First-principles data

PBE0-D3(BJ) on r2SCAN+rVV10 geometries predicts that the reaction Si-N + H2O → Si-OH + H-N of one molecule with one Si-N bond in hydrogenated amorphous silicon carbonitride (SiCN:H) with 39% H (modelled as Si36N22C28H54) (at one 1.79 Å bond picked for a low product, with the attacked Si bonded to 4 N, and the leaving N to 3 Si at angles of 112° and 127° to the bond) (remark: not checked against measurements; the glass is a bond-switching model) has an energy of the molecule beside the bond before it reacts (relative to the free gas and the empty glass) of 1.16 eV.